Calculations on ordered K<sub>0.75</sub>Rb<sub>0.25</sub>F (space group #65) with r2SCAN yield an effective mass of electrons of 0.53 mₑ.

Calculations on ZnH<sub>2</sub>CdO<sub>2</sub>Cl<sub>2</sub> (space group #156) with BEEF-vdW yield an effective mass of electrons of 0.36 mₑ.